Au₂Pd₃Zr [Cmmm], +2% biaxial strain parallel to (001), zero out-of-plane strain / DFT-r2SCAN / mean density of states in a window of roughly ±0.2 eV centred on EF 0.324 states/eV per atom / strain energy per atom 14.03 meV/atom / average in-plane stress (tensile positive) 6.418 GPa
SnCuPdZr [F-43m] / MS2 / mean density of states in a window of roughly ±0.2 eV centred on EF 0.347 states/eV per atom / ⟨vF⟩ 6.586 10⁵ m/s
VMo [Pm-3m] / optB88-vdW+SOC / mean density of states in a window of roughly ±0.2 eV centred on EF 0.664 states/eV per atom
ZnTiZr₄ [P4/mmm] / optB88-vdW / mean density of states in a window of roughly ±0.2 eV centred on EF 1.213 states/eV per atom
Ti₂Hf [P-62m], keeping the HfZr₂ lattice / GAM / mean density of states in a window of roughly ±0.2 eV centred on EF 1.340 states/eV per atom
RhRu [P-6m2] / DFT (LDA) / mean density of states in a window of roughly ±0.2 eV centred on EF 1.056 states/eV per atom / ⟨vF⟩ 4.732 10⁵ m/s
MoReB₂ [Amm2], keeping the ReCrB₂ lattice / DFT-HSE06 / mean density of states in a window of roughly ±0.2 eV centred on EF 0.305 states/eV per atom / ⟨vF⟩ 8.493 10⁵ m/s
Pd₂V [Immm], -2.4% uniaxial deformation along [001] / HSE12s / mean density of states in a window of roughly ±0.2 eV centred on EF 0.595 states/eV per atom / ⟨vF⟩ 5.628 10⁵ m/s / strain energy per atom 3.391 meV/atom / longitudinal stress in uniaxial tension (+) or compression (−) -3.801 GPa
AlCuCo [P4/nmm] / SCAN / mean density of states in a window of roughly ±0.2 eV centred on EF 0.399 states/eV per atom / degree of spin polarisation around EF -27.74 % / maximum site-projected spin moment 1.539 μ_B
Mo₇Ti [P4/mmm] / DFT-PBEsol / mean density of states in a window of roughly ±0.2 eV centred on EF 0.509 states/eV per atom
GeSi₃ [Cc], +1.5% uniaxial deformation along [100] / DFT (LDA) / mean density of states in a window of roughly ±0.2 eV centred on EF 0.125 states/eV per atom
V₂TaGe₆ [C222], keeping the TaNb₂Ge₆ lattice / DFT-HSE06 / mean density of states in a window of roughly ±0.2 eV centred on EF 0.388 states/eV per atom
RhPbF₆ [R-3] / DFT-PBEsol / mean density of states in a window of roughly ±0.2 eV centred on EF 0.831 states/eV per atom / degree of spin polarisation around EF -86.21 % / G_VRH 9.77 GPa / isotropic Young's modulus in the Voigt–Reuss–Hill (VRH) scheme 23.52 GPa / stiffness matrix element C11 22.63 GPa / stiffness matrix element C12 0.85 GPa
In₃TiN₄ [Pm] / DFT-PBEsol / mean density of states in a window of roughly ±0.2 eV centred on EF 0.438 states/eV per atom / G_VRH 41.03 GPa / isotropic Young's modulus in the Voigt–Reuss–Hill (VRH) scheme 111.5 GPa / VRH Poisson's ratio 0.359 / polycrystalline P-wave velocity 5.452 km/s / shear sound speed (polycrystalline) 2.558 km/s
L12 titanium trialuminide [Pm-3m], (001)-plane biaxial strain: +0.5% / HSE03 / mean density of states in a window of roughly ±0.2 eV centred on EF 0.523 states/eV per atom / ⟨vF⟩ 5.572 10⁵ m/s / strain energy per atom 0.476 meV/atom / average in-plane stress (tensile positive) 1.062 GPa
IrBi₂ [Fm-3m] / DFT-r2SCAN / mean density of states in a window of roughly ±0.2 eV centred on EF 0.517 states/eV per atom / ⟨vF⟩ 7.774 10⁵ m/s / G_VRH 34.41 GPa / isotropic Young's modulus in the Voigt–Reuss–Hill (VRH) scheme 93.39 GPa / stiffness matrix element C11 181.8 GPa / stiffness matrix element C12 72.48 GPa
AuPtLa₂ [P4/mmm] / TM (remark: doubtful) / mean density of states in a window of roughly ±0.2 eV centred on EF 0.980 states/eV per atom / ⟨vF⟩ 4.277 10⁵ m/s
Al₃Ir₄Mo [P4/mmm] / DFT-PBEsol / mean density of states in a window of roughly ±0.2 eV centred on EF 0.692 states/eV per atom / G_VRH 110.0 GPa / isotropic Young's modulus in the Voigt–Reuss–Hill (VRH) scheme 289.0 GPa / stiffness matrix element C11 385.9 GPa / stiffness matrix element C12 211.5 GPa / stiffness matrix element C13 194.6 GPa
ZnAu₂LaGe₂ [P-3m1] / DFT-r2SCAN / mean density of states in a window of roughly ±0.2 eV centred on EF 0.412 states/eV per atom / direction-averaged Drude plasma frequency 4.274 eV / Drude plasma frequency for light polarized in the basal plane 4.272 eV / ħω_p,c 4.278 eV / (ρλ)_avg over directions 16.32 10⁻¹⁶ Ω m² / ρ0λ within the basal plane 17.35 10⁻¹⁶ Ω m²
CdZr₂C [P6₃/mmc], keeping the Zr₂InC lattice / DFT-PBEsol / mean density of states in a window of roughly ±0.2 eV centred on EF 0.730 states/eV per atom
Hf₄BN₃ [Pm-3m] / DFT-PBEsol / mean density of states in a window of roughly ±0.2 eV centred on EF 0.278 states/eV per atom / G_VRH 177.6 GPa / isotropic Young's modulus in the Voigt–Reuss–Hill (VRH) scheme 434.1 GPa / stiffness matrix element C11 557.6 GPa / stiffness matrix element C12 112.0 GPa / stiffness matrix element C44 152.5 GPa
GaZn₂Rh [P4/mmm], keeping the RhCu₂Ga lattice / DFT-PBEsol / mean density of states in a window of roughly ±0.2 eV centred on EF 0.355 states/eV per atom / ⟨vF⟩ 8.139 10⁵ m/s / direction-averaged Drude plasma frequency 7.389 eV / Drude plasma frequency for light polarized in the basal plane 7.461 eV / ħω_p,c 7.243 eV / (ρλ)_avg over directions 7.870 10⁻¹⁶ Ω m²
Mg5Pd [P4/mmm] / DFT-HSE06 / mean density of states in a window of roughly ±0.2 eV centred on EF 0.276 states/eV per atom
TiHfNS [P-3m1] / r²SCAN+SOC / mean density of states in a window of roughly ±0.2 eV centred on EF 0.390 states/eV per atom